r²SCAN predicts that Mg3CdO4 (space group Pmn2_1, no. 31) has a total magnetic moment per atom of 0.00 Bohr magnetons per atom.
r²SCAN gives Sc4C2As (space group Cmcm, no. 63) a T_vis (daylight, 10 nm thick film) of 34 %, a negative of the ratio of the real to the imaginary part of the permittivity at 633 nm of 0.00, a spectral reflectance at 633 nm of 40 %, a polarization contrast in reflectance at 633 nm of 8 points, a mean imaginary relative permittivity ε″ due to interband transitions in the 800–2500 nm range of 12.1 and an average 700–1350 nm optical absorption per particle volume for a small spherical nanoparticle in water of 4.0 μm² per μm³.
r2SCAN+rVV10 gives BaSn3O4 (space group P-62c, no. 190) an average volume per atom of 19.0 Å³/atom.
r2SCAN+U predicts that La4MgMo2O12 (space group P-1, no. 2) has a formation energy per atom of -3.12 eV per atom.